Simulation summary

Calculations on hexagonal CrSi<sub>2</sub> (chromium disilicide) [No. 180] (C40, tension ∥ [10-10], all other σ<sub>ij</sub> = 0) with DFT (r2SCAN) yield an interatomic distance of the most elongated Cr-Si neighbor pair at 0% strain in tension of 2.525 Å, an interatomic distance of the most elongated Cr-Si neighbor pair at 1% strain in tension of 2.553 Å, an interatomic distance of the most elongated Cr-Si neighbor pair at 2.5% strain in tension of 2.597 Å, an interatomic distance of the most elongated Cr-Si neighbor pair at 5% strain in tension of 2.674 Å, an interatomic distance of the most elongated Cr-Si neighbor pair at 7.5% strain in tension of 2.755 Å and an interatomic distance of the most elongated Cr-Si neighbor pair at 10% strain in tension of 2.839 Å.